First-principles data

DFT (PBE) gives NbMoAl$_{10}$ intermetallic (R-3, no. 148) a length of lattice vector a of 4.997 Å and a c-axis lattice parameter of 26.50 Å.
DFT (PBE) predicts that SnCuPF (P4/mmm) has a length of lattice vector a of 3.974 Å and a c-axis lattice parameter of 4.527 Å.
r2SCAN meta-GGA predicts that Al substituting for Si (site 3 of 6) in WSi3C4 (P3m1) (16.7% Al) has a length of lattice vector a of 3.108 Å, a c-axis lattice parameter of 21.40 Å, an average distance from the dopant site to its 4 nearest neighbors of 1.990 Å and a relative variation of the volume per atom of 2.075 %.
r2SCAN meta-GGA predicts that S replacing N (SN) (site 2 of 3) in Zr$_4$TiN$_5$ (zirconium titanium nitride) (R-3m, no. 166) (6.67% S) has a length of lattice vector a of 3.235 Å, a c-axis lattice parameter of 39.60 Å, an average distance from the dopant site to its 6 nearest neighbors of 2.508 Å and a relative variation of the volume per atom of 3.296 %.